Simulation summary

clean Mo(110), Cl atom (bonded to 3 Mo of the surface) of the adsorbed product of the step TiCl4 → TiCl3* + Cl*, coverage 0.89 per nm²; r2SCAN+rVV10 (remark: the product may have lower forms); closest Cl–Mo contact distance to the surface 2.51 Å; length of the longest bond from chlorine to surface molybdenum 2.58 Å; z − z(top heavy atom of the adsorbate-free surface) 2.0 Å